First-principles data

Al₂BP₃ (space group No. 44) was studied in PET-OMAD-S (machine-learned potential), where its volume equals 17.1 Å³ per atom.